Simulation summary

diamond cubic Si, selenium on a lattice site neighboring germanium on a lattice site (Se_Si–Ge_Si), charge +1, spin 1/2, about C3v symmetry, nucleus: Si with 4 Si at 2.36 Å, 8.13 Å from the atom with the most spin, mean of 6 alike by r2SCAN on HSE06 geometries (remark: probably depends on the cell's size) -> net spin on the atom (in its Voronoi cell) 0.005 electrons
bare 4H-SiC(11-20), O atom (in OH; bonded to H, and to Si of the surface) of reacted H2O (split into OH (on Si) and H (on C)), coverage 0.93 per nm² by PBEsol ΔSCF on r2SCAN+rVV10 geometries (remark: not checked against measurements; other products may be lower) -> core-level O 1s binding-energy shift (relative to O bonded to 2 H in gaseous H2O) -3.32 eV
cluster of 2 Sb atoms on Mo(110) precovered with 0.5 ML of O at threefold sites in a (2×1) pattern, lowest-energy configuration found, surface reaction allowed by r2SCAN+rVV10 (remark: it reacts with the surface, and a lower structure may well be missing) -> shortest Sb-Sb distance within the cluster 3.40 Å, shortest distance to a surface Mo atom 2.71 Å, net Bader charge on the cluster -0.31 e, net Hirshfeld spin moment on the cluster 0.0 μB, adhesion energy against the free cluster frozen in this shape (positive if bound) 6.07 eV
intermediate no. 3 in the hydrolytic cleavage of the Si-O linkage of Si(OSiH3)2(OH)-OH, a SiO2 cluster model, in water, 3 further explicit waters, in pure water, associative path; at this point: adduct by B3LYP-D4/C-PCM -> Si-O distance (bond to the leaving group) 1.957 Å
α-quartz SiO2(0001) covered with geminal silanols at a density of 9.7 nm⁻², band of the O-H stretch of hydrogen-bonded OH bonded to Si (the lower in wavenumber of 2 such; 4 modes per cell) at the reacting site before the step O-H* + HfCl4 → O-HfCl3* + HCl, slab model with a cell area of 1.4 nm² by rev-vdW-DF2 (remark: not checked against measurements) -> infrared intensity (per cell, field normal to the surface) 23 km/mol
otherwise clean 2×1 surface of fully strained Si0.5Ge0.5(001) on Si, in-plane strain −2.0%, reaction In(CH3)2* → InCH3* + CH3* (decomposition of an adsorbed fragment; the group's CH3 moves to a surface Si atom that is three or more bonds from its site, and its In atom bonds to a surface Si atom that is two bonds from its site) at the two atoms of one dimer (Si-In(CH3)2 and Si-CH3), 2.36 nm² simulation cell by r2SCAN+rVV10 (remark: this method missed its lab check on barriers; a state with two lone dangling bonds may have a lower, spin-polarized form; one random arrangement of the alloy) -> activation barrier (from the start of the path) 0.11 eV, reverse barrier 1.51 eV
gas-phase dissociative ionization e⁻ + BCl2(StBu) → BCl(StBu)⁺ + Cl + 2 e⁻ by CCSD(T)//ωB97X-D3(BJ) (remark: not checked against measurements) -> thermochemical threshold energy at 0 K 11.40 eV
pristine (-111) facet of m-ZrO2, S atom (in F3S; bonded to 3 F, and to O of the surface) of reacted SF4 (split into F3S (on O and Zr) and F (on Zr)), 0.75 nm⁻² coverage by HSE06 ΔSCF on r2SCAN+rVV10 geometries (remark: not checked against measurements; other products may be lower; less sure, as electrons probably drifted into a level that the hole pulls down) -> core-level S 2p3/2 binding-energy shift (relative to S bonded to 4 F in gaseous SF4) -2.79 eV
Ga_Si near the SiO2/Al0.25Ga0.75N polar-face interfaces, 1.8 Å into amorphous SiO2 from interface 1 (metal-polar Al0.25Ga0.75N(0001)/SiO2), site bonded to 4 O by r²SCAN (remark: one site in one model; involves a charge at which the stack's own anions bond to each other; the same calculation in HSE06 missed its lab check) -> effective correlation energy U (charge 0) 0.55 eV
a-In–Ga–Zn–O with cation ratio In:Ga:Zn = 4:2:3, Ga atom (with a share of the trapped electrons; neighbours O at 1.84, 1.91 and 2.11 Å; nearest metal Zn at 2.46 Å; 1.49 Å from the defect) at an O vacancy with one H 2.2 Å away (charge -1; as H on metal; the missing O was bonded to 1 In, 1 Ga and 2 Zn; the metals nearest to the vacant site are Zn at 1.4 Å, Ga at 1.5 Å, Zn at 2.0 Å, In at 2.4 Å and Zn at 3.4 Å) by r²SCAN (remark: such values missed their lab check; a learned potential made the glass; it may ionize in a larger cell; metals trap two of the electrons, and in HSE06 such forms are almost never as stable as charge +1) -> quadrupole coupling C_Q of ⁷¹Ga 33.1 MHz, field-gradient asymmetry η 0.85
monoclinic (P21/c) HfO2 with Ba on 6.25% of the cation sites and compensating vacancies on 3.12% of the O sites, clamped to the polar phase's (111) plane at 0% biaxial strain, in its own lowest orientation, one quasi-random Hf30Ba2O62 cell by LDA (remark: not checked against measurements; the monoclinic phase is strongly distorted) -> energy relative to the polar Pca21 film 32.9 meV per formula unit
amorphous In-Zn oxide (In:Zn = 1:5), O atom (bonded to 4 Zn at 1.95 to 2.01 Å), defect-free, quenched sample 6 by r²SCAN (remark: such values missed their lab check; a learned potential made the glass) -> quadrupole coupling C_Q of ¹⁷O 1.39 MHz, field-gradient asymmetry η 0.60
aqueous conversion of [TiCl5(H2O)]²⁻ (octahedral, doublet) to [TiCl5]²⁻ (trigonal bipyramidal, doublet), equation balanced using liquid H2O by r2SCAN-D4/SMD//B3LYP-D4 with no outer waters (remark: not checked against measurements) -> standard Gibbs energy change at 25 °C 8.0 kJ/mol
gas-phase reaction Ta(CH3)3(OH)Cl + H2O → Ta(CH3)3(OH)2 + HCl by transition-state theory with Eckart tunneling on CCSD(T)//ωB97X-D3(BJ) (remark: the same calculation in ωB97M-V missed its lab check on rates; its basis overbinds saddles with such heavy atoms, so the barrier is probably too low) -> log10 of the rate constant in cm³ molecule⁻¹ s⁻¹ (100 °C, high-pressure limit) -18.7, log10 of the rate constant in cm³ molecule⁻¹ s⁻¹ (200 °C, high-pressure limit) -17.6, log10 of the rate constant in cm³ molecule⁻¹ s⁻¹ (300 °C, high-pressure limit) -16.8, log10 of the rate constant in cm³ molecule⁻¹ s⁻¹ (400 °C, high-pressure limit) -16.2
yttrium aluminum garnet (Y3Al5O12), iridium substituting for aluminum (Ir_Al), lattice site of multiplicity 16 and Wyckoff letter a, bonded to 6 O, bond lengths averaging 1.92 Å by HSE -> zero phonon line (electron capture at charge +1) 3.68 eV, relaxation energy (electron capture at charge +1) 0.92 eV, mean phonon energy (electron capture at charge +1) 84 meV, lower bound on the Huang Rhys factor (electron capture at charge +1) 10.9, classical barrier to nonradiative capture (electron capture at charge +1) 2.08 eV, emission peak if radiative (electron capture at charge +1) 2.77 eV
the aqueous oxidation of the Si-Si bond of SiF3-SiH2PH2 (a cluster model of phosphorus-doped silicon) by HO2⁻, 3 further explicit waters, etchant at 1 mol/L, multistep oxidation by ωB97M-V/C-PCM//B3LYP-D4 (remark: this method missed its lab check; the change with temperature is unreliable) -> log10 of the Eyring rate per bond in s⁻¹ (80 °C, 1 mol/L of etchant) 7.1